{"formula": "amorphous SiO2 with 4.1 OH/nm²", "case": "bis(cyclopentadienyl)dimethylhafnium adsorbed on a full inhibitor layer of trimethoxy(propyl)silane (bound by Si(nPr)(OMe)3 + H* → SiC5H13O2* + CH4O; 2.8 per nm²), less one molecule per cell,, 1.45 nm² cell, gas at 10 Pa", "xc": "transition-state theory on ωB97M-V//r2SCAN+rVV10", "remark": "not checked against measurements; one patch of a glass that a learned potential made; the slab has a lower form; with estimated vibrations", "lg θeq for molecular adsorption at 250 °C, with no reactions considered": -6.2}
{"formula": "polar orthorhombic (Pca21) HfO2 with La on 12.5% of the cation sites and Nb on 12.5% of the cation sites", "case": "stress-free, one quasi-random Hf24La4Nb4O64 cell, uniform polarization reversal with oxygen crossing the cation planes, through Pbcm", "xc": "DFT (LDA)", "remark": "not checked against measurements", "ferroelectric switching energy barrier [meV per formula unit]": 121.9, "total energy change on polarization reversal with the dopant configuration frozen [meV per formula unit]": 4.9, "Ps = ΔP/2 along the c axis [μC/cm²]": 68.4}
{"formula": "gas-phase dissociative electron attachment e⁻ + Mo(O)EtCl → MoEtCl⁻ (rearranged) + O", "xc": "B2GP-PLYP-D3(BJ)//ωB97X-D3(BJ)", "remark": "not checked against measurements; a ground state's spin is unsure", "thermochemical onset at 0 K [eV]": 5.57}
{"formula": "interfacial C at coincident Cu(111)/Ru(0001)", "case": "one solute atom per 0.72 nm², matched at 13:12 surface cells, rotated by 16.1°, Ru strained by -2.7% and -2.7%", "xc": "DFT-r2SCAN", "remark": "not checked against measurements; an idealized interface, with no sites tried inside the Ru", "segregation energy at the most stable site, relative to an interstitial site in bulk Cu (negative = favorable segregation) [eV]": -2.00}
{"formula": "gas-phase elimination of atomic bromine from GaBr2⁺ yielding GaBr⁺", "xc": "ωB97M-V//ωB97X-D3(BJ)", "remark": "not checked against measurements", "D(0 K) [eV]": 3.20}
{"formula": "MeNHNH2 adsorbed on bare Cu(111)", "case": "coverage 1.14 per nm², intact", "xc": "r2SCAN+rVV10", "minimum N-Cu distance between adsorbate N and surface Cu [Å]": 2.13, "maximum adsorption-induced N–N bond length change [Å]": 0.021, "largest change in C-N bond length on adsorption [Å]": 0.013}
{"formula": "the aqueous equilibrium [Fe(H2O)6]³⁺ + H2NSO3⁻ ⇌ [Fe(H2NSO3)(H2O)5]²⁺ + H2O", "case": "ligand, in any protonation state: sulfamate", "xc": "PBE0-D3(BJ)/SMD//B3LYP-D4 with no outer waters", "remark": "the same calculation in ωB97M-V/SMD missed its lab check; the method's mean absolute error on like measurements is 8.8 log units", "decadic logarithm of the complexation constant at 25 °C": 6.5}
{"formula": "Si(100) 2×1 with both atoms of every dimer bearing one F", "case": "etch step F2(g) → F (on a further Si) + F (on its neighbour Ge and a further Si), with the surface's Ge-Si parted (the first reaction of F2 near the Si-Ge dimer bond of (*Ge)2(*GeF)SiF; Ge in place of three of the site's Si neighbours), 1.18 nm² cell", "xc": "transition-state theory on rev-vdW-DF2//r2SCAN+rVV10", "remark": "r2SCAN+rVV10 missed its lab check on barriers; another bond may react more easily", "log10 of the rate per vacant site in s⁻¹ for barrier crossing from the gas phase, 1 Torr and 25 °C": 3.9, "log10 of the rate per vacant site in s⁻¹ for barrier crossing from the gas phase, 1 Torr and 250 °C": 3.6, "log10 of the rate per vacant site in s⁻¹ for barrier crossing from the gas phase, 1 Torr and 600 °C": 3.7}
{"formula": "4H-SiC", "sg": "P63mc, hexagonal", "case": "hydrogen interstitial, 4H polytype, charge +1, no free-carrier scattering, 1e20 defects/cm³, averaged over directions", "xc": "PBEsol (partly with r2SCAN force constants) + T-matrix and Boltzmann transport", "remark": "the same calculation in r2SCAN missed its lab check on dopants that give free carriers; the defect's scattering is probably a little low; rough, as an atom is too loosely held to be harmonic; rough, as it relaxed to another structure than r2SCAN's; that move may be an artifact of one k-point; rough, as its distortion may be an artifact of one k-point", "phonon heat conductivity at a temperature of 200 K [W m-1 K-1]": 559, "phonon heat conductivity at a temperature of 400 K [W m-1 K-1]": 199, "phonon heat conductivity at a temperature of 600 K [W m-1 K-1]": 125}
{"formula": "bare InP(001)(2×4) mixed-dimer surface", "case": "neutral Ga atom on In's site, 2.77 nm² cell", "xc": "r2SCAN+rVV10", "avg. Ga-host bond length (top atomic layer) [Å]": 2.57, "mean length of the Ga atom's bonds to the host (in the second atomic layer (a fourfold site next to one cation)) [Å]": 2.52, "mean length of the Ga atom's bonds to the host (in the second atomic layer (a fourfold site next to two cations)) [Å]": 2.56, "mean length of the Ga atom's bonds to the host (in the second atomic layer (a threefold site next to one cation)) [Å]": 2.48, "mean length of the Ga atom's bonds to the host (in the fourth atomic layer) [Å]": 2.38, "d_avg of the Ga–host bonds with Ga in atomic layer 6 [Å]": 2.39}
{"formula": "aqueous cleavage of the Hf-O bond of Hf(OH)3-OAl(OH)2(H2O) (a cluster model of doped or mixed HfO2) by HCl", "case": "3 further explicit waters, etchant at 1 mol/L, its parts already together, a path on which the metal first binds the new group", "xc": "ωB97M-V/C-PCM//B3LYP-D4", "remark": "this method missed its lab check; the change with temperature is unreliable; the metal has fewer neighbors than in many solids, so may react far more easily than its film; the metal may hold too few waters; ωB97M-V's barriers on metals are below measured ones; forms with a further bridge, which can be much lower, were left out", "log₁₀(k_TST/s⁻¹) per bond (80 °C, [preassociated etchant] = 1 M)": 3.7}
{"formula": "an interstitial O2 molecule in amorphous In-Ga oxide (In:Ga = 1:1)", "case": "charge -1, as a superoxide ion, with O bonded to In at 2.20 Å, and O bonded to In at 2.20 Å", "xc": "DFT-r2SCAN", "remark": "a learned potential made the glass", "bond length d(O-O) [Å]": 1.311, "highest harmonic LVM wavenumber of the defect in a rigid host [1/cm]": 1236, "average partial charge of that oxygen from Bader analysis [e]": -0.39}
{"formula": "single gas-phase pair of neutral Si and Os atoms", "case": "lowest electronic state found, spin-unrestricted", "xc": "scalar-relativistic Hartree-Fock", "remark": "unlike r2SCAN's", "net number of unpaired spins at a separation of 0.4 Å": 2, "net number of unpaired spins at a separation of 0.9 Å": 2, "net number of unpaired spins at a separation of 1 Å": 2, "net number of unpaired spins at a separation of 1.3 Å": 2}
{"formula": "amorphous multicomponent oxide with In, Ga and Zn cations in a mole ratio of 1:1:4", "case": "O atom (bonded to 4 Zn; 3.26 Å from the defect) at an O vacancy holding one H (charge -1; as H on metal; the missing O was bonded to 4 Zn; nearest metals Zn at 1.1 Å, Zn at 1.6 Å, Zn at 2.2 Å, Zn at 3.2 Å and Zn at 3.3 Å)", "xc": "HSE06 on r2SCAN geometries", "remark": "such values missed their lab check; a learned potential made the glass; metals trap two of the electrons, and in HSE06 such forms are almost never as stable as charge +1; includes a lasting rearrangement of the glass", "C_Q (e²qQ/h) of ¹⁷O [MHz]": -2.19}
{"formula": "clean TiN(100) surface", "case": "reaction [C4H7O]* + Ru(tmm)(CO)3 → [C4H7O]Ru(tmm)(CO)2* + CO (Ru(tmm)(CO)3 = tricarbonyl(trimethylenemethane)ruthenium) at a full inhibitor layer of butanal (bound by butanal → C4H7O* + ½ H2; 5.6 per nm²), less one molecule per cell,, 1.78 nm² cell", "xc": "rev-vdW-DF2//r2SCAN+rVV10", "remark": "not checked against measurements", "overall energy change of reaction from isolated reactants to isolated products [eV]": 2.15}
{"formula": "gas-phase dissociative electron attachment e⁻ + GaF3(PMe3) → GaF3⁻ + PMe3", "xc": "PBE0-D3(BJ)//ωB97X-D3(BJ)", "remark": "not checked against measurements", "thermochemical onset at 0 K [eV]": -0.11}
{"formula": "reactant-side complex (gas-phase ligand exchange, MoO2Br2 + AlH(CH3)2 → MoH(O)2Br + Al(CH3)2Br)", "case": "singlet", "xc": "ωB97M-V//ωB97X-D3(BJ)", "remark": "not checked against measurements", "enthalpy change from the free reactants at 298 K [kJ/mol]": -77.7}
{"formula": "single Mo adatom on suspended graphene with a 555-777 divacancy (3 pentagons, 3 heptagons)", "xc": "HSE06+rVV10 on r2SCAN+rVV10 geometries", "remark": "not checked against measurements; the saddle is unconfirmed", "out-of-plane migration barrier through the layer from the landing site [eV]": 3.76}
{"formula": "gas-phase electron-impact dissociative ionization e + Fe(C2H4)(CO)3 → Fe(CO)3⁺ + C2H4 + 2e", "xc": "r2SCAN-D4//ωB97X-D3(BJ)", "remark": "not checked against measurements; a ground state's spin is unsure", "thermochemical onset at 0 K [eV]": 9.15}
{"formula": "N diffusion in Rh (bulk)", "xc": "DFT-PBEsol", "remark": "the same calculation in r2SCAN missed its lab check", "migration barrier of the interstitial N [eV]": 1.40}
{"formula": "amorphous In-Ga-Zn oxide (In:Ga:Zn = 3:1:2)", "case": "O atom (bonded to 3 In at 2.03 to 2.12 Å), defect-free, quenched sample 3", "xc": "LAK on r2SCAN geometries", "remark": "such values missed their lab check; a learned potential made the glass", "C_Q (e²qQ/h) of ¹⁷O [MHz]": 5.78}
{"formula": "clean W(110)", "case": "reaction Hf(NEtMe)4 → C12H31HfN4* + H* (by C-H scission; Hf(NEtMe)4 = tetrakis(ethylmethylamido)hafnium) at a full inhibitor layer of 3-hexyne (bound by hexyne → C6H9* + ½ H2; 3.4 per nm²), 1.48 nm² cell, gas at 10 Pa", "xc": "transition-state theory on r2SCAN+rVV10", "remark": "not checked against measurements; with estimated vibrations", "Arrhenius activation energy at 250 °C, relative to the adsorbed state [eV]": 1.86, "log₁₀ of the Arrhenius prefactor for the surface reaction starting from the adsorbed state, in s⁻¹, at 250 °C": 9.4, "log10 of the first-order rate constant for reaction of the adsorbed species, in s⁻¹, at 250 °C": -8.5, "log10 of the rate constant of the reverse reaction in s⁻¹ at 250 °C": 5.2, "log10 of the reactive sticking probability at 250 °C": -21.9}
{"formula": "gas-phase dissociative electron attachment e⁻ + SnEt3Cl → SnEt3⁻ + Cl", "xc": "PBE0-D3(BJ)//ωB97X-D3(BJ)", "remark": "not checked against measurements", "thermochemical onset at 0 K [eV]": 2.74}
{"formula": "Sc/1H-WS2 monolayer with one upper-face S monovacancy (one Sc atom, no substrate)", "case": "where it lands from above, in a periodic sheet of 80 atoms", "xc": "HSE06+rVV10 on r2SCAN+rVV10 geometries", "ε_HOMO relative to E_vac on the atom's side [eV]": -5.21, "E_LUMO vs. vacuum level on the side with the atom [eV]": -4.08}
{"formula": "gas-phase dissociative electron attachment e⁻ + BBr3(PMe3) → BBr3⁻ + PMe3", "xc": "ωB97M-V//ωB97X-D3(BJ)", "remark": "not checked against measurements", "thermochemical onset at 0 K [eV]": 0.72}
{"formula": "cubic SiC (3C, F-43m) with 6.25% of the carbon atoms replaced by antimony (3.0×10²¹ cm⁻³)", "case": "periodic array of neutral dopants, at the undoped r2SCAN lattice, no spin-orbit coupling", "xc": "LAK on r2SCAN geometries", "remark": "not checked against measurements", "band-unfolding weight on the Fermi surface [%]": 65, "site-projected band weight on Sb (Fermi surface) [%]": 10, "fraction of the band on the replaced host atom prior to doping, at the Fermi surface [%]": 1.4}
{"formula": "the gas-phase ligand exchange SiCl4 + SiH4 → SiHCl3 + SiH3Cl", "xc": "ωB97X-D3(BJ)", "length of the newly formed Si–H bond in the first product [Å]": 1.47, "Si-H Mayer BO (bond formed, product 1)": 0.94, "charge on Si in the first product from Hirshfeld population analysis [e]": 0.35, "Si-Cl distance (new bond, second product) [Å]": 2.05, "Mayer bond order of the second product's new silicon–chlorine bond": 1.13, "Hirshfeld (stockholder) charge on the second product's Si atom [e]": 0.34}
{"formula": "hydroxylated monoclinic ZrO2(-111) facet bearing 4.5 bridging OH groups per square nanometer", "case": "reaction O-H* + SiMe2(NMe2)2 → O-SiMe2(NMe2)* + HNMe2 (SiMe2(NMe2)2 = bis(dimethylamino)dimethylsilane), 1.33 nm² cell", "xc": "rev-vdW-DF2//r2SCAN+rVV10", "remark": "r2SCAN+rVV10 missed its lab check on barriers; includes a rearrangement of the surface", "ETS − EIS, with the adsorbed state as initial state (IS) [eV]": 0.86}
{"formula": "fragmentation of an isolated Rh(OH)2 molecule into Rh(OH)⁻ and OH upon electron attachment", "xc": "r2SCAN-D4//ωB97X-D3(BJ)", "remark": "not checked against measurements; a ground state's spin is unsure", "thermochemical onset at 0 K [eV]": 2.30}
{"formula": "bare Al(111)", "case": "Cl atom (bonded to B, and to Al of the surface; one of 2 alike) of intact adsorbed BCl3, coverage 0.91 per nm²", "xc": "PBEsol ΔSCF on r2SCAN+rVV10 geometries", "remark": "its lab check passed, but had no case like this", "EB(Cl 2p3/2) (EF = 0, calibrated to one experimental line) [eV]": 199.48}
{"formula": "monoclinic HfO2", "sg": "P21/c, monoclinic", "case": "cadmium-for-hafnium substitution, net spin 0 μB at charge 0 and 1 μB at charge -1", "xc": "DFT-HSE06", "remark": "a lower electronic state was found; one charge is never the lowest (negative U); one vibration describes it poorly; such values missed their lab check", "electron–phonon coupling strength (Huang–Rhys factor) in charge state 0, from the geometry of charge state -1": 29, "effective phonon frequency ħΩ for charge state 0 in the 0/-1 configuration coordinate diagram [meV]": 78, "effective phonon frequency ħΩ for charge state -1 in the 0/-1 configuration coordinate diagram [meV]": 27}
{"formula": "gas-phase dissociation Pd(allyl)F → Pd(allyl) + F", "xc": "CCSD(T)//ωB97X-D3(BJ)", "remark": "not checked against measurements", "bond cleavage energy at 0 K [eV]": 4.64}